DFT results

Formula  Case  Theory  Remark  Defect formation energy in charge state +2 [eV]  Defect formation energy in charge state +1 [eV]  Defect formation energy in charge state 0 [eV]  Defect formation energy in charge state -1 [eV]
vacant N site near the interface of SiO2 on both polar faces of GaN  5.9 Å into the GaN from interface 2, the N face, (000-1), of GaN against SiO2, at a site bonded to 4 Ga, Fermi level at the VBM of GaN, against N2 molecules  r²SCAN  one site in one model; not checked against measurements  1.93  1.87  4.16  6.60